r²SCAN+rVV10 gives Hf4O4TeS3 [Amm2] (remark: doubtful: it includes the strain energy of another functional's geometry) an energy relative to the I4mm ordering with 57% unlike pairs of 3.320 meV atom⁻¹.